Calculated properties

When bare α-Al2O3(1-102) is calculated with r2SCAN ΔSCF on r2SCAN+rVV10 geometries (remark: its calibration, in a metal, may not carry over), the core-level Al 2p3/2 binding energy (interior line, about 4 Å deep, from the vacuum level, calibrated to one measured line) is 79.17 eV.